First-principles data

1. Si3GeO8 in Cc: r2SCAN static permittivity 5.5
2. Ca6HfSe5S3 in Fmm2: PBEsol static permittivity 13.0